- fcc Al Σ3(112)[11̄0] symmetrical tilt grain boundary with F solute, 0.78 nm² per solute atom: GGA-PBEsol (remark: the same calculation in r2SCAN missed its lab check) segregation energy from its most stable form, off the lattice sites beside an empty Al site, in bulk Al (negative if bound) (most stable site) -0.45 eV